First-principles data

At the a fit to the RPA's screening (on r2SCAN's bands) level, Sb$_{8}$Se$_{3}$S$_{9}$ [#2] shows a screening wave vector of 1.22 Å⁻¹.